Calculated properties

An Ag(i) center in cubic diamond (C) (most stable configuration on the diffusion path) was studied in HSE06 (remark: a rival form or path lies close; the same calculation in r2SCAN missed its lab check), where its defect relaxation volume for q = 0 equals 23.0 Å^3.
the reaction Al(N(CH3)2)2Cl* → Al(N(CH3)2)Cl* + N(CH3)2* on Al-terminated γ-TiAl(110) was studied in harmonic transition-state theory on RPBE//rev-vdW-DF2, where its log10 of the forward rate constant in s⁻¹ at 200 °C equals 5.0, its log10 of the forward rate constant in s⁻¹ at 300 °C equals 6.4, its log10 of the forward rate constant in s⁻¹ at 400 °C equals 7.5, its lg(k_rev/s⁻¹) at 300 °C, site-normalised, unit coverages equals 5.6 and its log10 of the reactive uptake coefficient per gas-surface collision at T = 300 °C equals -1.8.
Within rev-vdW-DF2, the reaction NH3* → NH2* + H* on Ru(0001) precovered with 1.3 (Cp) per nm² (1.59 nm² cell) (remark: this method missed its lab check on clean surfaces' barriers; the clean surface's cell may differ in width) is found to have a transition-state energy relative to that on the clean surface, both referenced to the gas phase of 0.12 eV.
Within r2SCAN-D4//ωB97X-D3(BJ), the gas-phase dissociative electron attachment e⁻ + ZnEt(iBu) → Zn(iBu)⁻ + C2H5 (remark: not checked against measurements) is found to have a thermochemical threshold at 0 K of 1.90 eV.
Within PBEsol at r2SCAN's lattice, a nearest-neighbor O(i)–H(i) pair in 4H-SiC (4H polytype, charge -1, Cs symmetry, local vibrational mode: the 3rd highest of 4) (remark: the structure may be metastable in r2SCAN) is found to have a harmonic frequency ω of 1287 1/cm.
sulfur at the [1-10] tilt Σ11 (113) symmetric coincidence-site-lattice grain boundary in FCC Ir (A = 0.86 nm² per solute) was studied in PBEsol (remark: only its sign in r2SCAN was checked against measurements), where its Rice-Wang change in work of separation per solute atom, solute left in its as-cleaved position (negative if embrittling) equals -3.89 eV.
Within ωB97M-V//r2SCAN+rVV10, pyridine adsorbed on amorphous HfO2 with 6.7 OH per nm² (not dissociated, surface concentration 0.84E14 cm-2) (remark: not checked against measurements; one small patch, and a learned potential made the glass) is found to have an Ead (negative values indicate attraction to the surface) of -1.47 eV.
Within r2SCAN+rVV10, a free-standing (101) film of 8 cation layers cut from polar orthorhombic (Pca21) ZrO2 (polar axis c, with 1 H2O taken up on each face and 1 × (H⁺ taken off on the positive face and H⁺ added on the negative face) per 37 Å² cell) (remark: not checked against measurements) is found to have a CN_eff (cation layer 1 from the polarization's positive face) of 5.2, a CN_eff (cation layer 2 from the polarization's positive face) of 6.7, a CN_eff (cation layer 3 from the polarization's positive face) of 6.8, a CN_eff (cation layer 4 from the polarization's positive face) of 6.7, a CN_eff (cation layer 5 from the polarization's positive face) of 6.8 and a CN_eff (cation layer 6 from the polarization's positive face) of 6.8.
Within r2SCAN+rVV10, sphalerite-type GaN with Zn and Ti occupying 8.33% and 8.33% of the cation sublattice, respectively (fully relaxed Ga40Zn4Ti4N48 supercell, one special quasi-random structure) is found to have a mean Bader net atomic charge on gallium of 1.65 e, a mean Bader net atomic charge on titanium of 2.03 e, a mean Bader net atomic charge on zinc of 1.11 e and a mean Bader net atomic charge on nitrogen of -1.64 e.
An N atom (in C11H24HfN3; bonded to H, 2 C and Hf) of reacted HfCp(NMe2)3 (turned into C11H24HfN3 (with H from the slab, on O)) on hydroxylated anatase TiO2(001) surface (4.7 terminal OH/nm²) (surface coverage 0.78 nm⁻²) was studied in r2SCAN on r2SCAN+rVV10 geometries (remark: the real surface's full reconstruction is left out; other products may be lower), where its ground-state QTAIM charge of N equals -1.20 e, its Bader atomic charge q(N) in the core-hole final state, hole charge counted equals -1.21 e and its number of electrons gained by the adsorbate on core-hole formation from Bader analysis, which overestimates the charge transfer equals 0.08.
A Zn atom (bonded to 4 O; 3.62 Å from the defect) at an O vacancy holding one H (charge +1; as H on metal; the missing O was bonded to 2 Ga and 1 Zn; nearest metals Ga at 1.8 Å, Ga at 2.1 Å, Ga at 3.2 Å, Zn at 3.4 Å and Zn at 3.4 Å) in amorphous indium gallium zinc oxide with an atomic ratio of In:Ga:Zn = 1:1:2 was studied in r2SCAN (remark: not checked against measurements; a learned potential made the glass; includes a lasting rearrangement of the glass; without the cell's charged background, about 0.2 eV higher per unit of positive charge; with the core hole its sign may differ), where its initial-state Zn 1s core-level binding energy shift relative to the Zn average in the defect-free film equals 0.16 eV and its Zn 1s binding energy shift in the initial-state approximation, relative to the same atom without the defect equals 0.24 eV.
A surface Mo atom (bonded to 2 O and 10 Mo, and to O of the adsorbate; 1.1 Å below the adsorbate-free surface's top heavy atom) beside reacted SiMe3(OEt) (split into C3H9Si (on O) and C2H5O (on Mo)) on p(2×1)-O/Mo(110) (0.5 ML, threefold hollow) (surface coverage 0.89 nm⁻²) was studied in r2SCAN ΔSCF on r2SCAN+rVV10 geometries (remark: its lab check passed, but had no case like this; other products may be lower), where its Mo 3d5/2 binding energy (referenced to the Fermi level, calibrated to one measured line) equals 228.35 eV, its XPS chemical shift of Mo 3d5/2 from the substrate component equals 0.46 eV, its Mo 3d5/2 CLS in the initial-state approximation, relative to the substrate peak equals 0.61 eV and its final-state (screening) contribution to the Mo 3d5/2 binding energy shift from the substrate line equals -0.15 eV.
Within r2SCAN, an O atom (bonded to 2 In and 1 Zn at 1.91 to 2.05 Å) in underdense amorphous InGaZnO4 of density 5.24 g/cm³ (sample 8, generated by quenching, no defect introduced) (remark: such values missed their lab check; a learned potential made the glass) is found to have a ¹⁷O quadrupolar coupling constant C_Q of 5.74 MHz and a ηQ of 0.54.
A Ga atom (bonded to 4 O and 1 H; to 4 O without the defect; 1.83 Å from the defect) at interstitial H (charge -1; as H on metal; nearest metals Ga at 1.7 Å, Ga at 1.8 Å, Ga at 2.3 Å, Ga at 2.8 Å and In at 3.3 Å) in amorphous In-Ga oxide (In:Ga = 1:5) was studied in LAK on r2SCAN geometries (remark: such values missed their lab check; a learned potential made the glass; usually not the lowest form at this charge), where its C_Q(⁷¹Ga) equals -18.6 MHz.
loss of NH3⁺ from gaseous GeH2(NH3)⁺ to leave neutral GeH2 was studied in ωB97M-V//ωB97X-D3(BJ) (remark: not checked against measurements), where its energy of dissociation at 0 K equals 3.65 eV.
Within HSE06, a vacancy of Y in cubic Y2O3 (space group Ia-3) (charge -2, spin 1/2, on the Y site with 6 O at a mean 2.28 Å, about C1 symmetry, nucleus: O with 4 Y at 2.26 to 2.33 Å, 2.79 Å from the atom with the most spin) (remark: this charge is never the stable one) is found to have an isotropic hyperfine interaction with the oxygen-17 nucleus of -6.18 MHz, an anisotropic part b of the ¹⁷O hyperfine interaction (A∥ = a_iso + 2b) of -7.19 MHz, a ¹⁷O NQCC of -1.25 MHz, a quadrupolar asymmetry parameter ηQ of 0.24, a net spin within the atom's Voronoi cell of 0.040 electrons and a s-projected spin magnetization within the atom's PAW sphere of 0.001 electrons.
gaseous RuCp(allyl)(CO)⁻ (doublet, rearranged, anion of: (allyl)(carbonyl)(cyclopentadienyl)ruthenium) was studied in ωB97X-D3(BJ) (remark: the ion is at best metastable), where its Ru-C distance (min.) equals 1.816 Å.
Within PBEsol, IrSn2 (space group Fm-3m, No. 225) is found to have a unit-cell parameter a of 6.347 Å. Measurements on IrSn2 (Fm-3m) find a = 6.338 Å (fluorite type).
Within HSE06, O at an interstitial site in amorphous In-Zn oxide (In:Zn = 1:1 at. ratio) (at a site where it rests at charge 0 as a peroxide ion, with O bonded to Zn at 2.16 Å, In at 2.18 Å, In at 2.30 Å, and O bonded to Zn at 2.16 Å, In at 2.16 Å, In at 2.39 Å) (remark: a learned potential made the glass; not checked against measurements, and a related check on crystals missed; a single hole may be bound too weakly; one site in one model; a lower form of another sort isn't counted) is found to have an Ec − ε(0/1−) of 0.10 eV, an Ec − ε(1−/2−) of 1.28 eV, an ε(0/1−) − Ev of 1.97 eV and an ε(1−/2−) − Ev of 0.79 eV.
rhodium thermal ALD on the Rh(111) surface by alternating Rh(CH2CHCH2)(CO)2 and N2H4 pulses (doses: 10 Pa for 2 s then 100 Pa for 10 s, with 5 s purges) was studied in a mean-field microkinetic model on optB88-vdW//rev-vdW-DF2 (worse than guessing on published processes) (remark: this model missed its lab check; the model has no sink for the precursor's carbon, so any that stays limits growth; unlimited, CVD-like growth from an endless supply of gas, with solid C favoured), where its net Rh deposition per ALD cycle at 200 °C equals 0.25 atoms/nm², its net Rh deposition per ALD cycle at 300 °C equals 73 atoms/nm² and its net Rh deposition per ALD cycle at 400 °C equals 3100 atoms/nm².
Within harmonic transition-state theory on RPBE//rev-vdW-DF2, the dissociation of adsorbed Ta(NH3)Br4 to adsorbed TaBr4 and NH3 on N-terminated ε-TaN(10-11) is found to have a log10 of the forward rate constant in s⁻¹ at 200 °C of 1.6, a log10 of the forward rate constant in s⁻¹ at 300 °C of 3.7, a log10 of the forward rate constant in s⁻¹ at 400 °C of 5.1 and a lg(k_rev/s⁻¹) at 300 °C, site-normalised, unit coverages of -5.0.
The reaction O-H* + SiH4 → O-SiH3* + H2 on amorphous SiO2 with a methylated surface, used as a model of SiOCH, having 2.8 Si-CH3 and 1.4 OH per square nanometer (1.45 nm² periodic slab model) was studied in optB88-vdW//r2SCAN+rVV10 (remark: r2SCAN+rVV10 missed its lab check on barriers; one patch of a glass that a learned potential made; the slab may have a lower form), where its barrier height measured from the adsorbed state equals 1.73 eV and its ΔE‡ relative to the separated reactants equals 1.31 eV.
beta-Ga2O3 was studied in r2SCAN, where its phonon ω_max (170-site supercell, no LO/TO splitting) equals 809 1/cm.
The reaction Cl* + SiH4 → H* + SiH3Cl on silicon (100) surface, 2×1 dimer reconstruction, with one chlorine atom on each dimer atom (1.18 nm² periodic slab model) was studied in optB88-vdW//r2SCAN+rVV10 (remark: r2SCAN+rVV10 missed its lab check on barriers), where its barrier height measured from the adsorbed state equals 1.54 eV and its ΔE‡ relative to the separated reactants equals 1.35 eV.
an isolated neutral Cd–Pt atom pair (b = 0 trajectory on the lowest electronic state found, as a function of relative translational energy) was studied in scalar-relativistic CCSD(T) (remark: not checked against measurements), where its distance of closest approach at 300 eV equals 0.997 Å.
Within HSE06, La,Nb-codoped polar orthorhombic ZrO2 (Pca2₁) with 3.12% La and 3.12% Nb on the cation sites (fully relaxed Zr30LaNbO64 supercell, one special quasi-random structure) (remark: not checked against measurements) is found to have a B_VRH of 195 GPa and a shear modulus G (VRH) of 103 GPa.
Within rev-vdW-DF2//r2SCAN+rVV10, the etch step *Cu + *Br → CuBr(g) (the Cu is an adatom, and takes Br from the terrace) on Cu(100) + 1.0 Br nm⁻² (terrace) (in-plane supercell area: 1.01 nm2) (remark: not checked against measurements) is found to have an E_act of 0.15 eV, an Ea,rev (from the adsorbed products) of 0.03 eV and a highest overall barrier between any state and a later state, with the desorption step counted of 2.87 eV.
Within r2SCAN+rVV10, a surface O atom (bonded to H and 3 Ti; level with the adsorbate-free surface's top heavy atom) beside adsorbed atomic H on TiN(111) with a mixed O/OH termination (O:OH = 2:1) filling all sites of the next N layer (surface coverage 1.08 nm⁻²) (remark: an idealized termination; at best metastable, as a reacted form is lower) is found to have a length of the O–H bond of 0.96 Å, a shortest O–Ti bond of 2.12 Å and a longest O–Ti bond of 2.13 Å.
A surface Ru atom (bonded to 6 Al and 4 Ru, and to O of the adsorbate; level with the adsorbate-free surface's top heavy atom; one of 4 alike) beside reacted H2O2 (split into 2 × OH (on Al and Ru)) on bare RuAl(110) (coverage 1.00 per nm²) was studied in r2SCAN on r2SCAN+rVV10 geometries (remark: other products may be lower), where its ground-state QTAIM charge of Ru equals -1.50 e and its Bader atomic charge q(Ru) in the core-hole final state, hole charge counted equals -1.38 e.
Within PBEsol, pseudomorphic rhenium on titanium (0001) (remark: the same calculation in r2SCAN+rVV10 missed its lab check on wetting; the slab's magnetism may be an artefact; a layer relaxed to another structure in this method) is found to have a layer-resolved formation energy per atom, ML 3, relative to unstrained bulk metal of 0.28 eV.
Within ωB97M-V//ωB97X-D3(BJ), gaseous Ni(OAc)2 (name: bis(acetato)nickel) (remark: a ground state's spin is unsure) is found to have an E(cation, optimized) − E(cation, neutral geometry) of -1.09 eV and a change in anion energy upon geometry optimization from the neutral structure of -0.80 eV.
gaseous Sc(nPr)3 was studied in PBE0-D3(BJ), where its dipole moment μ equals 0.59 D, its highest occupied molecular orbital (HOMO) energy equals -5.83 eV, its theoretical H-L gap equals 5.34 eV, its zero-point vibrational correction equals 721.2 kJ/mol, its molar entropy under standard conditions of pressure, 298 K equals 518 J/(mol K) and its harmonic frequency of the strongest IR band equals 2630 1/cm.